First-principles data

We ran ωB97M-V//PBE0-D3(BJ) on the gas-phase reaction TiCl3(NH2) → TiCl2(NH2) + Cl and found that its bond dissociation enthalpy at 298 K is 368.8 kJ/mol, its Gibbs energy of reaction at 298 K and 1 bar is 331 kJ/mol, its Gibbs energy of reaction at 500 K and 1 bar is 304 kJ/mol and its Gibbs energy of reaction at 700 K and 1 bar is 278 kJ/mol.

When the gas-phase reaction LaCl3(NMe3) → LaCl3 + NMe3 is calculated with CCSD(T)//PBE0-D3(BJ) (remark: not checked against measurements), the bond dissociation enthalpy at 298 K is 148.1 kJ/mol.

We ran PBE0-D3(BJ) on the gas-phase reaction SnH2(py) → SnH2 + pyridine (py: pyridine) (remark: not checked against measurements) and found that its bond dissociation enthalpy at 298 K is 95.5 kJ/mol and its reaction entropy at 298 K and 1 bar is 132 J/(mol K).

We ran CCSD(T)//PBE0-D3(BJ) on the gas-phase reaction Pt(CO)3(PH3) → Pt(CO)3 + PH3 (remark: not checked against measurements) and found that its bond dissociation enthalpy at 298 K is 58.4 kJ/mol.

We ran r²SCAN-D4//PBE0-D3(BJ) on the gas-phase reaction ScCp2Et → ScCp2 + Et (remark: not checked against measurements) and found that its bond dissociation enthalpy at 298 K is 233.4 kJ/mol.

When the gas-phase reaction SnMe3(iBu) → SnMe3 + iBu is calculated with ωB97M(2)//PBE0-D3(BJ), the bond dissociation enthalpy at 298 K is 287.0 kJ/mol.

When the gas-phase reaction SiH3(NCO) → SiH3 + NCO is calculated with ωB97M(2)//PBE0-D3(BJ) (remark: not checked against measurements), the bond dissociation enthalpy at 298 K is 488.5 kJ/mol.

We ran ωB97M-V//PBE0-D3(BJ) on the gas-phase reaction Si(NMe2)3 → Si(NMe2)2 + NMe2 (remark: not checked against measurements) and found that its bond dissociation enthalpy at 298 K is 182.8 kJ/mol, its Gibbs energy of reaction at 298 K and 1 bar is 134 kJ/mol, its Gibbs energy of reaction at 500 K and 1 bar is 99 kJ/mol and its Gibbs energy of reaction at 700 K and 1 bar is 64 kJ/mol.

We ran ωB97M(2)//PBE0-D3(BJ) on the gas-phase reaction MoCl(OH)4 → MoCl(OH)3 + OH (remark: not checked against measurements) and found that its bond dissociation enthalpy at 298 K is 319.1 kJ/mol.

We ran ωB97M-V//PBE0-D3(BJ) on the gas-phase reaction TiCl4(C2H4) → TiCl4 + C2H4 (remark: not checked against measurements; a ligand is only loosely held) and found that its bond dissociation enthalpy at 298 K is 6.2 kJ/mol, its Gibbs energy of reaction at 298 K and 1 bar is -24 kJ/mol, its Gibbs energy of reaction at 500 K and 1 bar is -48 kJ/mol and its Gibbs energy of reaction at 700 K and 1 bar is -73 kJ/mol.

When the gas-phase reaction ReO3(OiPr) → ReO3 + OiPr is calculated with PBE0-D3(BJ) (remark: not checked against measurements), the bond dissociation enthalpy at 298 K is 406.2 kJ/mol and the reaction entropy at 298 K and 1 bar is 182 J/(mol K).

We ran PBE0-D3(BJ) on the gas-phase reaction GeH3(CF3) → GeH3 + CF3 and found that its bond dissociation enthalpy at 298 K is 302.7 kJ/mol and its reaction entropy at 298 K and 1 bar is 168 J/(mol K).